Simulation summary

r2SCAN predicts that H|Ge1Si1|F at +1.8% strain with 5×10¹² electrons per cm² has a Stark shift of the band gap of 2 meV.
Our DFT code (LDA, charged gate) gives H|Si2Ge1|H at −0.7% strain with 12×10¹² electrons per cm² a Stark shift of the band gap of -85 meV and a capacitance-equivalent thickness (CET) of 1.68 nm.
Our DFT code (LDA, charged gate) gives Br|Ge4|H with 4.5×10¹² electrons per cm² a Stark shift of the band gap of 28 meV, a voltage on the gate of -0.536 V and a capacitance-equivalent thickness (CET) of 2.02 nm.
r2SCAN gives H|Si2|Cl at +1% strain with 16×10¹² holes per cm² a Stark shift of the band gap of -31 meV, a voltage on the gate of -1.64 V and a capacitance-equivalent thickness (CET) of 1.73 nm.
r2SCAN gives Br|Si3|CH3 at +2% strain with 12×10¹² electrons per cm² a Stark shift of the band gap of 24 meV, a voltage on the gate of 0.792 V and a capacitance-equivalent thickness (CET) of 1.48 nm.
Quantum ESPRESSO (PBE, charged gate) predicts that Cl|Si3|NC at −2% strain with 25×10¹² electrons per cm² has a Stark shift of the band gap of -9 meV, a voltage on the gate of 1.68 V and a capacitance-equivalent thickness (CET) of 1.48 nm.
Our DFT code (LDA, charged gate) predicts that the Br/Si3/H slab (ε = −2.6%, ns = 1.2×10¹³ electrons/cm²) has a Stark shift of the band gap of 28 meV and a capacitance-equivalent thickness (CET) of 1.42 nm.
Our DFT code (LDA, rigid bands) predicts that F|Ge2|H with 15×10¹² electrons per cm² has a Stark shift of the band gap of 21 meV.
Quantum ESPRESSO (PBE, charged gate) predicts that H|Si5|F at +1.5% strain with 16×10¹² electrons per cm² has a Stark shift of the band gap of -121 meV.
Our DFT code (LDA, rigid bands) predicts that the Br–Si1Ge1Si2–CH₃ slab at +1% strain with electron doping of 1.9×10¹³ cm⁻² has a Stark shift of the band gap of 85 meV and a capacitance-equivalent thickness (CET) of 1.50 nm.
Our DFT code (LDA, rigid bands) gives CN|Ge1Si1|CN with 20×10¹² electrons per cm² a Stark shift of the band gap of 23 meV.
Our DFT code (LDA, charged gate) predicts that Br|Ge4Si2|Br at −3% strain with 8×10¹² electrons per cm² has a Stark shift of the band gap of 182 meV and a capacitance-equivalent thickness (CET) of 1.64 nm.
VASP (PBE, rigid bands) predicts that H|Si2|Cl at +1% strain with 16×10¹² electrons per cm² has a Stark shift of the band gap of -31 meV, a voltage on the gate of 2.26 V and a capacitance-equivalent thickness (CET) of 1.68 nm.
VASP (PBE, rigid bands) predicts that Br|Si3|H with 12.5×10¹² holes per cm² has a Stark shift of the band gap of 34 meV, a voltage on the gate of -1.60 V and a capacitance-equivalent thickness (CET) of 1.49 nm.
VASP (PBE, rigid bands) predicts that H|Si4|H at −1% strain with 15×10¹² electrons per cm² has a Stark shift of the band gap of -28 meV.
VASP (PBE, rigid bands) predicts that F|Si2|H at −1% strain with 15×10¹² holes per cm² has a Stark shift of the band gap of 21 meV.